Simulation summary

Compound & Space group & Method & Shear modulus [GPa] & Young's modulus [GPa] \\
\hline
MnBeB3 & No. 8 & r2SCAN & 202 & 475 \\
Ag4Mn3PdO6 & C2/m & r2SCAN & 40 & 110 \\
FeAl2Si & No. 136 & r2SCAN & 67 & 170 \\
KGeNbO5 & Pna21 & r2SCAN+rVV10 & 41 & 102 \\
NbVO2Cl4 & No. 1 & r2SCAN & 14 & 32 \\
AlGeP & No. 156 & r2SCAN & 53 & 130 \\
LaAsSe & Pnma & r2SCAN+rVV10 & 44 & 109 \\
Bi4Fe3CrO12 & P1 & r2SCAN & 49 & 124 \\
Ti4ZnB4 & No. 71 & r2SCAN & 173 & 400 \\
YMgScS4 & No. 74 & r2SCAN & 28 & 74 \\
Li2YZr2N4 & R-3m & PBEsol & 134 & 317 \\
CoCr(BO3)2 & P2/c & r2SCAN+U & 130 & 323 \\